Task: estimate the RPBE//rev-vdW-DF2 result for the reaction Ti(N(CH3)2)2(NH3)* → Ti(N(CH3)2)(NH3)* + N(CH3)2* on N/Ti-terminated TiN(100) (remark: this method puts whole depositions too far uphill).
Answer: ΔE of reaction with adsorbates at infinite separation 1.06 eV

Q: What does HSE06 give for a N interstitial (N_i) in gallium nitride (charge +2, spin 1/2, about C1 symmetry, nucleus: Ga with 4 N at 1.91 to 1.96 Å, 4.64 Å from the atom with the most spin) (remark: the isotropic part lacks core polarization)?
A: The ⁶⁹Ga principal hyperfine coupling constant (smallest in magnitude) is 8.51 MHz, the ⁶⁹Ga principal hyperfine coupling constant (second largest in magnitude) is 8.62 MHz and the ⁶⁹Ga A-tensor eigenvalue of largest magnitude is 12.7 MHz.

Task: estimate the r2SCAN result for an In atom (neighbours O at 2.08, 2.10, 2.14, 2.18 and 2.41 Å; nearest metal Zn at 3.23 Å; 2.12 Å from the defect) at an O vacancy (charge +2; the missing O was bonded to 1 In, 1 Ga and 1 Zn; nearest metals Ga at 1.9 Å, In at 2.1 Å, Zn at 2.3 Å, Zn at 3.2 Å and Zn at 3.3 Å) in amorphous 1:1:4 indium-gallium-zinc oxide (remark: not checked against measurements; a learned potential made the glass; includes a lasting rearrangement of the glass; without the cell's charged background, about 0.2 eV higher per unit of positive charge; with the core hole its sign may differ).
Answer: In 1s binding energy shift without final-state effects, relative to the In average in the defect-free film 0.53 eV and initial-state In 1s core-level binding energy shift relative to the same atom in the defect-free structure 0.51 eV

Q: What does r2SCAN on HSE06 geometries give for the Ga vacancy (V_Ga) in gallium arsenide (charge -2, spin 1/2, about C3v symmetry, nucleus: Ga with 4 As at 2.43 to 2.48 Å, 4.61 Å from the atom with the most spin, mean of 6 alike) (remark: sensitive to the k-mesh)?
A: The Voronoi spin population of the atom is 0.000 electrons.

Q: What does CCSD(T)//ωB97X-D3(BJ) give for the gas-phase dissociative ionization e⁻ + SiF3(OEt) → SiF2(OEt) + F⁺ + 2 e⁻ (remark: not checked against measurements)?
A: The thermochemical onset at 0 K is 24.43 eV.

Q: What does LAK on r2SCAN geometries give for an H atom (of a hydroxyl; nearest O at 0.995 and 1.77 Å; its O has Zn at 1.94 Å (which has 4 O), Zn at 2.12 Å (4 O), In at 2.32 Å (5 O)) at interstitial H (charge -1; as a hydroxyl; nearest metals Zn at 2.3 Å, Zn at 2.4 Å, Ga at 3.0 Å, In at 3.0 Å and Zn at 3.0 Å) in a-InGaZnO4 at a low density of 5.53 g/cm³ (remark: such values missed their lab check, which had only other elements; a learned potential made the glass; metals trap two of the electrons, and in HSE06 such forms are almost never as stable as charge +1; includes a lasting rearrangement of the glass)?
A: The C_Q(²H) is 0.210 MHz and the electric-field-gradient (EFG) asymmetry η is 0.08.

Q: What does PBE0-D3(BJ)/SMD//B3LYP-D4 with no outer waters and a literature proton hydration energy give for the acid–base equilibrium [Mo(H2O)6]³⁺ ⇌ H⁺ + [Mo(OH)(H2O)5]²⁺ in aqueous medium (remark: the same calculation in ωB97M-V/SMD missed its lab check; the method's mean absolute error on like measurements is 4.1 log units)?
A: The negative base-10 logarithm of the acid dissociation constant at 25 °C is -0.6.

Q: What does DLPNO-CCSD(T)/CBS//B3LYP-D4 plus ωB97M-V/SMD solvation give for the aqueous oxidation of the Ge-Ge bond of GeH2(GeH3)-GeH3 (a cluster model of germanium) by HO2⁻ (3 further explicit waters, etchant at 1 mol/L, one-step oxidation) (remark: this method missed its lab check; the change with temperature is unreliable; ωB97M-V's barriers for Ge and SiGe are far above those from measured etch rates)?
A: The log10 of the Eyring rate constant per bond (s⁻¹) at 80 °C and 1 M etchant is -5.4.

Task: estimate the PBE0-D3(BJ)//ωB97X-D3(BJ) result for gaseous B(NH3) (name: ammineboron) (remark: not checked against measurements; the neutral has a lower form).
Answer: vertical ionization energy 6.17 eV, ionization energy (adiabatic) 6.09 eV and adiabatic EA with the anion optimized to a complex of weakly interacting fragments 3.45 eV

Task: estimate the PBEsol result for cubic Zr3In (Pm-3m, no. 221) (r2SCAN lattice parameters and atomic positions).
Answer: ρ₀λ product (constant mean free path approximation) 15.0 ×10⁻¹⁶ Ω m²

Task: estimate the RPBE//rev-vdW-DF2 result for the RuO/Ru(0001) adsorption system (remark: the same calculation in rev-vdW-DF2 missed its lab check).
Answer: ΔE_f (vs. Ru(s), H2O(g), H2(g)) 1.20 eV

Q: What does HSE06 give for P on Si's site next to interstitial O in alpha-quartz SiO2 (P3221) (charge 0, spin 1/2, about C2 symmetry, nucleus: O with 1 P at 1.57 Å, part of the defect and with the most spin)?
A: The ¹⁷O Fermi contact term is -38.8 MHz, the uniaxial hyperfine constant b of the oxygen-17 nucleus (A∥ = a + 2b) is -128 MHz, the ¹⁷O C_Q is -10.5 MHz, the EFG asymmetry (V_xx − V_yy)/V_zz is 0.79, the Voronoi spin population of the atom is 0.796 electrons and the s-orbital spin population in the atom's PAW sphere is 0.010 electrons.

Q: What does r2SCAN+rVV10 give for one N2 molecule in Si2N2O glass (migration bottleneck of one amorphous cell, 5 Si, 4 N and 1 O in the ring, nearest atom of the unperturbed glass 1.04 Å from the centre, shortest contact N···O = 2.19 Å) (remark: not checked against measurements; a learned potential made the glass; for the intact gas, which may also react with the glass)?
A: The overall permeation barrier along the optimal minimum-energy path (MEP) through the glass, referenced to the isolated gas species is 6.49 eV, the energy barrier for diffusion along the easiest path through the glass (highest point minus lowest-energy site) is 6.24 eV and the zero-point vibrational energy correction to the permeation barrier height is 0.08 eV.

Task: estimate the ωB97M-V/SMD//B3LYP-D4 result for the third transition state in the aqueous cleavage of the Si-O bond of Si(OH)-O at a corner of the prism Si6O9, on the edge between its two triangles, whose other corners bear H (a cluster model of SiO2) by HF2⁻ (3 further explicit waters, etchant at 1 mol/L, associative path; at this point: Si-O breaks and H transfer).
Answer: Wiberg bond order (WBO) of the silicon–oxygen bond to the leaving group 0.36, IAO net charge q(Si) of the central atom 1.88 e and leaving O atom charge (IAO) -0.91 e

Task: estimate the r2SCAN result for O_i in a-In-Ga-O (In:Ga = 1:1) (at a site where it rests at charge 0 as a peroxide ion, with O bonded to Ga at 1.97 Å, In at 2.23 Å, In at 2.53 Å, and O bonded to Ga at 1.85 Å, In at 2.34 Å) (remark: a learned potential made the glass; not checked against measurements, and a related check on crystals missed; one site in one model).
Answer: E(0/2-) - E_VBM 0.48 eV

Task: estimate the B2GP-PLYP-D3(BJ)//ωB97X-D3(BJ) result for gaseous H2Se (name: hydrogen selenide) (remark: not checked against measurements).
Answer: ionization energy (adiabatic) 9.71 eV